Q: What does PBEsol+DMFT give for RhBr3 in C2/m (at 4 GPa)?
A: The largest long-lived d-shell local moment in the paramagnetic state is 0.000 μ_B and the max. instantaneous d moment is 1.130 μ_B.